Computed values

Calculations on monoclinic LuBrI$_2$ in P2$_1$/m, monoclinic with DFT (PBEsol) yield an elastic Debye temperature θ$_D$ of 105.1 K. Calculations on orthorhombic MgCd$_3$S$_2$Se$_2$ in Fmm2, orthorhombic with DFT (PBEsol) yield an elastic Debye temperature θ$_D$ of 211.2 K. Calculations on tetragonal BeAl$_2$Te$_4$ in I-4, tetragonal with DFT (PBEsol) yield an elastic Debye temperature θ$_D$ of 243.3 K. With PET-OMat-S (machine-learned potential), we obtain for tetragonal Hf$_4$ZrTiSn$_2$ in I4/mmm, tetragonal an elastic Debye temperature θ$_D$ of 207.8 K.